First-principles data

Hf(N(CH3)2)2(NH) adsorbed on Hf/N-terminated HfN(100) / rev-vdW-DF2 (remark: the program warned about an electronic state) / shortest bond from adsorbate Hf to surface N: 2.08 Å / shortest bond from adsorbate Hf to surface Hf: 3.08 Å / shortest bond from adsorbate N to surface Hf: 2.13 Å / longest Hf-N bond length within the adsorbate: 2.25 Å / longest C-N bond length within the adsorbate: 1.48 Å
HfCl4 adsorbed on TiN(111), with a full layer of NH in the places of the next N, coverage 1.08 per nm², intact / r2SCAN+rVV10 (remark: an idealized termination) / shortest bond from adsorbate Hf to surface N: 2.28 Å / shortest hydrogen bond (N-H···Cl, from the surface's H to the acceptor): 2.25 Å / largest change in Hf-Cl bond length on adsorption: 0.178 Å